RhAsTe (space group P213) by r²SCAN+D3(BJ)-ATM -> lowest zone-centre optic mode frequency (negative when imaginary) 106.1 cm^-1, Δn (n_e − n_o) 0.000
Ga2LuN3 (space group Imm2), lattice parameters set to LuAl2N3 values by GGA-PBEsol -> lowest zone-centre optic mode frequency (negative when imaginary) 102.7 cm^-1
Zn2SrTeO6 (space group R-3) by HSE -> lowest zone-centre optic mode frequency (negative when imaginary) 101.6 cm^-1
alpha-dibismuth tritelluride by vdW-DF-C09 -> lowest zone-centre optic mode frequency (negative when imaginary) 48.15 cm^-1
TaHf3C4 (space group Pm-3m) by MACE-MPA-0 (machine-learned potential) -> lowest zone-centre optic mode frequency (negative when imaginary) 130.4 cm^-1
SrY2P (space group R-3m) by MACE-MPA-0 (machine-learned potential) -> lowest zone-centre optic mode frequency (negative when imaginary) 16.34 cm^-1
Fe5MnP (space group P4/mmm) by PET-OMat-S (machine-learned potential) -> lowest zone-centre optic mode frequency (negative when imaginary) 54.69 cm^-1
CaK2Te2 (space group Ibam) by r²SCAN -> lowest zone-centre optic mode frequency (negative when imaginary) 28.34 cm^-1, average ε_∞ 3.646, zero-frequency electronic refractive index (directional average) 1.909
TaWRu4Pt2 (space group C2/m) by PET-MAD-S 1.6 (machine-learned potential) -> lowest zone-centre optic mode frequency (negative when imaginary) 37.88 cm^-1
Cd2Pt (space group Fm-3m) by GGA-PBEsol -> lowest zone-centre optic mode frequency (negative when imaginary) 126.0 cm^-1
CdB2TiO6 (space group R-3) by GGA-PBEsol -> lowest zone-centre optic mode frequency (negative when imaginary) 144.4 cm^-1, average ε_∞ 4.749, zero-frequency electronic refractive index (directional average) 2.179, Δn (n_e − n_o) -0.214
Cd6S3Se2Te (space group P-4m2) by GGA-PBEsol -> lowest zone-centre optic mode frequency (negative when imaginary) 27.25 cm^-1, average lattice thermal conductivity at 300 K 4.849 W/(m K), κ_ph(300 K) perpendicular to the c axis 5.371 W/(m K), c-axis component of the lattice thermal conductivity tensor at 300 K 3.807 W/(m K), isotropic average of the lattice thermal conductivity tensor at 300 K in the absence of isotopic disorder 4.940 W/(m K)
Ag2BeGeTe3Se (space group P1) by GGA-PBEsol -> lowest zone-centre optic mode frequency (negative when imaginary) 28.56 cm^-1
trisilver arsenate (space group P-43n) by GGA-PBEsol -> lowest zone-centre optic mode frequency (negative when imaginary) -38.69 cm^-1
Pd2V (space group Cmcm), lattice parameters set to VCu2 values by GGA-PBEsol -> lowest zone-centre optic mode frequency (negative when imaginary) 144.9 cm^-1
In3AsS3 (space group Cm), uniaxial [001] strain of +3% by MACE-MPA-0+D3(BJ) (machine-learned potential) -> lowest zone-centre optic mode frequency (negative when imaginary) 33.54 cm^-1